First-principles data

KMnVF6 (space group P312)
functional: SevenNet-0 (machine-learned potential)
Voigt–Reuss–Hill shear modulus: 11.51 GPa
E$_{VRH}$: 30.54 GPa
C$_{11}$: 60.18 GPa
C$_{12}$: 34.71 GPa
C$_{13}$: 18.04 GPa
C$_{33}$: 29.50 GPa